Cs6OTe2 (space group P-3m1); r²SCAN (remark: without LO-TO splitting); maximum zone-center phonon frequency (no LO-TO splitting): 222 cm^-1
IrPdCuAl (space group F-43m), -1% uniaxial strain along [110]; HSE (remark: without LO-TO splitting); maximum zone-center phonon frequency (no LO-TO splitting): 301 cm^-1